First-principles data

Task: estimate the optB88-vdW result for VCu6In in P4/mmm (remark: not the ground state).
Answer: magnetization M 0.3 μB per atom